Simulation summary

- conversion of surface-bound cyclo[C(CHCH3)CHCHCHCH] to cyclo[C(CHCH2)CHCHCHCH] by O adatoms, with OH* as co-product, on Ru(0001): rev-vdW-DF2 (remark: not checked against measurements) ΔEr (each adsorbed species calculated separately) 0.32 eV